Computed values

| crystal | space group | case | theory | remark | result |
|---|---|---|---|---|---|
| HfTi3O8 | C222 | - | PBEsol | - | formation enthalpy -3.27 eV per atom |
| ZnGePAs | I212121 | +2% uniaxial strain along [010] | HSE06@PBE | - | computed band-gap energy 1.20 eV |
| Ta2NbCN2 | Pm | - | LDA | doubtful: it includes the strain energy of another functional's geometry | formation enthalpy -1.12 eV per atom |
| InGaAlN3 | P3m1 | -0.75% isotropic strain within the (0001) plane | PBE | - | electron band mass 0.13 m₀ |
| TiSiC2 | Cm | - | r²SCAN | - | direction-averaged hole mass m_h (harmonic mean) 0.890 m₀ |
| Ti2Ge | Fd-3m | - | PBEsol | - | volume per atom 17.4 Å3/atom |
| Mg2CdZnSe4 | Pm | - | r2SCAN+D3(BJ) | - | electron band mass 0.18 m₀ |
| CuGaAl | Fmmm | +3% biaxial strain in the (001) plane | PBEsol | - | a-axis lattice constant 5.017 Å; b 8.754 Å; unit-cell parameter c 8.281 Å; ρ 5.854 g/cc; mean nearest-neighbor separation 2.563 Å; shortest Ga–neighbor distance in the first coordination shell 2.631 Å |